Mg2Zn3CdSe4Te2 (space group Cm, monoclinic) | SCAN+rVV10 (remark: doubtful: it includes the strain energy of another functional's geometry) | energy of formation: -0.77 eV/atom
Hf4RhZn (space group P4/mmm, tetragonal) | DFT (r2SCAN) | energy of formation: -0.43 eV/atom
NiPd4Al5 (space group P4/mmm) | DFT (r2SCAN) | energy of formation: -0.85 eV/atom
LaAsO4 (space group I41/a, tetragonal) | TM | energy of formation: -2.50 eV/atom; vs lab value: LaAsO4 (P21/c): formation enthalpy -1556.9 kJ/mol (298 K)
HfPt5Al4 (space group P4/mmm) | r2SCAN+SOC | energy of formation: -0.99 eV/atom
Sc2MgSe4 (space group R3m) | DFT-LDA | energy of formation: -1.42 eV/atom
Ti2RuMoN2 (space group Imm2, orthorhombic) | r2SCAN+D3(BJ)+SOC | energy of formation: -0.91 eV/atom
HfTi2Hg3 (space group P4/mmm, tetragonal) | DFT (PBEsol) | energy of formation: -0.11 eV/atom
Ca2CdI6 (space group P-31m) | rVV10 | energy of formation: -1.64 eV/atom
Li4CdN2 (space group R-3m, rhombohedral) | DFT (r2SCAN) | energy of formation: -0.39 eV/atom
Li2SrSiS4 (space group I-42m) | DFT (PBEsol) | energy of formation: -1.43 eV/atom
BaCaLaNbO6 (space group Cm, monoclinic) | SevenNet-l3i5+D3(BJ) (machine-learned potential) | energy of formation: -3.04 eV/atom
Mg3Zn4O7 (space group R3m, rhombohedral) | MACE-MPA-0 (machine-learned potential) | energy of formation: -2.07 eV/atom
Ba2Mg2As2O (space group I4/mmm, tetragonal) | DFT (r2SCAN) | energy of formation: -1.63 eV/atom
SrMgHfPt2 (space group I-4m2, tetragonal) | DFT (r2SCAN) | energy of formation: -0.89 eV/atom
BaPdSiGe2 (space group I4mm, tetragonal) | DFT (r2SCAN) | energy of formation: -0.55 eV/atom